compound & system & functional & remark & result \\
\hline
H2 on the bare ruthenium (0001) surface & adsorbed without dissociation, 0.99/nm² & r²SCAN+rVV10 & this method missed its lab check; partly dissociated, with a bond stretched by over 18%; at best metastable, as a reacted form is lower in r2SCAN+rVV10 & electronic adsorption energy ΔE_ads, exothermic negative -0.68 eV \\
hexafluorobutadiene adsorbed on hydroxylated monoclinic HfO2(-111), with 2.3 terminal OH, 2.3 bridging OH and 2.3 H2O per nm² & adsorbed without dissociation, 0.76/nm² & ωB97M-V//r²SCAN+rVV10 & not checked against measurements; at best metastable, as a reacted form is lower in r2SCAN+rVV10 & electronic adsorption energy ΔE_ads, exothermic negative -0.73 eV \\
HCl on amorphous SiO2 (4.1 F per nm²) & adsorbed without dissociation, 0.69/nm² & ωB97M-V//r²SCAN+rVV10 & not checked against measurements; one small patch, and a learned potential made the glass; the surface is metastable, as it has a lower form & electronic adsorption energy ΔE_ads, exothermic negative -0.28 eV \\
adsorbed HfCl4 on Si(111):H with every surface Si site bearing one H & adsorbed without dissociation, 0.87/nm² & HSE06-D3//r²SCAN+rVV10 & not checked against measurements & electronic adsorption energy ΔE_ads, exothermic negative -0.57 eV \\
atomic Cl adsorbed on Al-terminated θ-CuAl2(001) precovered with 4.1 CH3 per nm² & supercell area of 1.46 nm² & r²SCAN+rVV10//rev-vdW-DF2 & the same calculation in rev-vdW-DF2 missed its lab check on clean surfaces; the surface itself rearranges & adsorbate binding energy (negative = attractive) -4.10 eV; ΔΔE_ads vs. clean surface (positive = weaker binding) -0.19 eV \\
AsH3 adsorbed on OH-terminated amorphous Al2O3 (7.2 OH nm⁻²) & adsorbed without dissociation, 0.90/nm² & RPBE-D3//r²SCAN+rVV10 & not checked against measurements; one small patch, and a learned potential made the glass; the surface is metastable, as it has a lower form & electronic adsorption energy ΔE_ads, exothermic negative -0.37 eV \\
adsorption complex of cyclo[CH2CH2CH2CH2CH2] on the (011) plane of MnP-type RhSi terminated by Si atoms (b the shortest axis, c the longest) & - & r²SCAN+rVV10//rev-vdW-DF2 & the same calculation in rev-vdW-DF2 missed its lab check & adsorbate binding energy (negative = attractive) -0.56 eV; ΔE_form (ref. CH4(g) and H2(g)) 3.37 eV \\
pyrrole adsorbed on amorphous Si3N4 with 4.3 NH2 and 4.3 NH per nm² & coverage 0.86 per nm², intact & HSE06-D3//r²SCAN+rVV10 & not checked against measurements; one small patch, and a learned potential made the glass; the surface is metastable, as it has a lower form & electronic adsorption energy ΔE_ads, exothermic negative -0.86 eV \\